DFT results

formula	space group	system	theory	remark	a<sub>iso</sub>(²⁷Al) [MHz]	b(²⁷Al) = (A<sub>∥</sub> − A<sub>iso</sub>)/2 [MHz]
wurtzite AlN	No. 186	complex formed by an Al monovacancy and Al-site Sc, charge -2, spin 1/2, about C1 symmetry, nucleus: Al with 4 N at 1.87 to 1.90 Å, 1.87 Å from the atom with the most spin, the lower in isotropic coupling's size of 2 such	DD-PBE0 on HSE06 geometries	the isotropic part lacks core polarization	-29.1	1.10
α-Al<sub>2</sub>O<sub>3</sub>	-	complex formed by Al-site Si and O-site C, charge 0, spin 1/2, about C1 symmetry, nucleus: Al with 5 O at 1.88 to 2.02 Å and 1 C at 1.92 Å, 1.92 Å from the atom with the most spin	DD-PBE0 on HSE06 geometries	the isotropic part lacks core polarization	-19.6	2.79